| Formula | Theory | Remark | Result |
|---|---|---|---|
| one Mo atom on a substrate-free 1T-HfSe2 single layer with an isolated Se vacancy in the upper atomic plane of Se | rev-vdW-DF2 on r²SCAN+rVV10 geometries | not checked against measurements | crossing barrier from the upper face to the lower face, with the landed adatom as initial state 1.27 eV; penetration barrier from below, relative to the landing site 1.50 eV |
| one Al atom on free-standing monolayer 1H-WSe2 with O in place of one Se of the upper face | rev-vdW-DF2 on r²SCAN+rVV10 geometries | not checked against measurements | crossing barrier from the upper face to the lower face, with the landed adatom as initial state 3.34 eV; penetration barrier from below, relative to the landing site 2.53 eV |
| isolated W atom on suspended defect-free single-layer 2H-WSe2, strained 4% biaxially in tension | rev-vdW-DF2 on r²SCAN+rVV10 geometries | not checked against measurements; the top is a crossing of two electronic states; a trap on the path costs more to leave; assumes that the spin changes freely | activation energy for penetration of the sheet from the site where it lands 0.08 eV |
| one Ni atom on an ideal, vacancy-free GaS ML membrane (freestanding) | RPBE on r²SCAN+rVV10 geometries | not checked against measurements; a trap on the path costs more to leave | activation energy for penetration of the sheet from the site where it lands 0.83 eV |
| one K atom on free-standing monolayer 1H-MoS2 with a vacancy of one Mo and three of its S neighbours (cut from the upper face) | rev-vdW-DF2 on r²SCAN+rVV10 geometries | not checked against measurements | crossing barrier from the upper face to the lower face, with the landed adatom as initial state 3.40 eV; penetration barrier from below, relative to the landing site 3.41 eV |
| one Cs atom on free-standing monolayer h-BN with a divacancy | r²SCAN+rVV10 | not checked against measurements | activation energy for penetration of the sheet from the site where it lands 5.67 eV |
| one Mo atom on free-standing monolayer 1H-MoS2 with Re in place of one Mo | r²SCAN+rVV10 | not checked against measurements; a trap on the path costs more to leave; assumes that the spin changes freely | activation energy for penetration of the sheet from the site where it lands 1.62 eV |
| one In atom on free-standing pristine monolayer GaS | rev-vdW-DF2 on r²SCAN+rVV10 geometries | not checked against measurements | activation energy for penetration of the sheet from the site where it lands 3.30 eV |
| single Cs atom on freestanding 1H-MoSe2 monolayer with one Se vacancy in the top Se layer | r²SCAN+rVV10 | not checked against measurements | crossing barrier from the upper face to the lower face, with the landed adatom as initial state 9.67 eV; penetration barrier from below, relative to the landing site 9.20 eV |
| one Ir atom on a perfect, vacancy-free 1T-TiS2 ML sheet (freestanding) | rev-vdW-DF2 on r²SCAN+rVV10 geometries | not checked against measurements | activation energy for penetration of the sheet from the site where it lands 1.30 eV; penetration barrier through the sheet from the most stable site 1.37 eV |
| single Pd atom on unsupported 1H-phase WSe2 monolayer with one W atom removed | RPBE on r²SCAN+rVV10 geometries | not checked against measurements; leaving the opening costs more | crossing barrier from the upper face to the lower face, with the landed adatom as initial state 0.04 eV; penetration barrier from below, relative to the landing site 0.04 eV |
| Ru single atom on pristine 1H-phase WS2 monolayer, free-standing | rev-vdW-DF2 on r²SCAN+rVV10 geometries | not checked against measurements; assumes that the spin changes freely | activation energy for penetration of the sheet from the site where it lands 3.89 eV |